Simulation summary

Crystal	Symmetry	System	Method	Remark	Result	experiment
Ga₃InO₆	Cm, No. 8	(100) biaxial strain, ε = +1.2%	PBE	-	longest distance from O to its first shell of neighbours 2.185 Å; strain normal to the (100) plane -1.856 %	-
Li2RuAl	F-43m	-	PET-MAD-S 1.6 (machine-learned potential)	-	shear modulus (Hill average) 38.42 GPa; Young's modulus (Hill average) 100.5 GPa; elastic constant C11 111.2 GPa; elastic constant C12 75.64 GPa; elastic constant C44 63.97 GPa; Poisson's ratio (Hill average) 0.308	-
Ca₂FN	P-3m1, No. 164	-	GLLB-SC	-	theoretical band gap 4.2 eV	-
SSe₇W₄	Cm, No. 8	(001) biaxial strain, ε = -3%	PET-OMAD-S+D3(BJ) (machine-learned potential)	-	energy relative to the unstrained cell 19.23 meV/atom; mean in-plane stress, positive in tension -6.089 GPa	-
Ag₃LaSi₂	P6/mmm, No. 191	-	PET-OMAD-S (machine-learned potential)	-	bulk modulus 93 GPa	-
AsO₄P	Pnma, No. 62	-	rev-vdW-DF2	-	hole mass (harmonic mean over directions) 4.138 m_e	-
O₁₀Sn₃Ti₂	P-42₁m, No. 113	-	PBEsol	-	hole mass (harmonic mean over directions) 2.395 m_e	-
SeZn	-	-	PBE+U	-	bulk modulus 57 GPa	bulk modulus 62 GPa (zincblende, ultrasonic)
AsIn₃NP	Pm, No. 6	-	PBE	-	density 5.477 g/cm³; mean distance to the nearest neighbour 2.381 Å; lattice constant a 7.040 Å; lattice constant b 4.048 Å; lattice constant c 9.881 Å; β of the conventional cell 90.35 °	-
Al₄As₃Sb	Pmm2, No. 25	-	PBEsol	-	electron effective mass 0.20 m_e	-
O₂PbSn	Cmc2₁, No. 36	at 4.5 GPa	rVV10	-	longest distance from O to its first shell of neighbours 2.502 Å; change in volume -9.124 %	-
LiNi₂Si	P6₃/mmc, No. 194	-	vdW-DF-cx	doubtful	density of states within about 0.2 eV of the Fermi level 0.556 states/eV per atom	-
CdMn₄S₅	R-3m, No. 166	(0001) biaxial strain, ε = -0.75%	PBEsol	-	lattice constant a 3.524 Å; lattice constant c 44.59 Å; density 5.115 g/cm³; mean distance to the nearest neighbour 2.494 Å; shortest distance from Mn to its first shell of neighbours 2.456 Å; longest distance from Mn to its first shell of neighbours 2.491 Å	-
Ag₂CoO₄Sn	Pc, No. 7	-	PBE+U	-	lattice constant a 5.773 Å; lattice constant b 5.871 Å; lattice constant c 9.352 Å; β of the conventional cell 128.0 °	-
Y2CuGa8	P4/mmm	-	PBE	-	volume 19 Å³/atom	-
Cl₃CsTi	P6₃/mmc, No. 194	biaxially strained by -1.5% in the (0001) plane, cell otherwise fixed	PBE	doubtful: the k-mesh, or the interpolation on it, may be too coarse	magnetic moment 0.2 μB/atom	-
GeSi₃	P-4m2, No. 115	(100) biaxial strain, ε = +1.2%	PET-OMAD-S (machine-learned potential)	-	volume 21 Å³/atom	-
CdMnSe₂	R-3m, No. 166	+0.75% uniaxial deformation along [0001]	MACE-MPA-0 (machine-learned potential)	-	volume 22 Å³/atom	-
Si₅Sn₃	P-43m, No. 215	-	GFN1-xTB (tight binding)	-	bulk modulus 73 GPa	-
WMo2S6	-	sheet, +2.4% biaxial strain in its plane	rev-vdW-DF2	-	ionization potential 5.7 eV	-
HfNbC2	P4/mmm	-	PBEsol	-	density of states within about 0.2 eV of the Fermi level 0.297 states/eV per atom; mean Fermi velocity 7.097 10⁵ m/s; shear modulus (Hill average) 207.3 GPa; Young's modulus (Hill average) 501.7 GPa; elastic constant C11 549.2 GPa; elastic constant C12 193.1 GPa	-
cubic perovskite HfO₃Pb	-	-	PBEsol	-	Poisson's ratio (Hill average) 0.281; longitudinal speed of sound in a polycrystal 5.418 km/s; transverse speed of sound in a polycrystal 2.988 km/s; elastic Debye temperature 412.7 K	-
Al₂B₃GaN₆	P3m1, No. 156	-	LDA	-	formation energy -1.2 eV/atom	-
ReSSe	P-3m1, No. 164	(0001) biaxial strain, ε = +1%	PBE+D3(BJ)	-	density of states within about 0.2 eV of the Fermi level 0.665 states/eV per atom; mean in-plane stress, positive in tension 1.064 GPa	-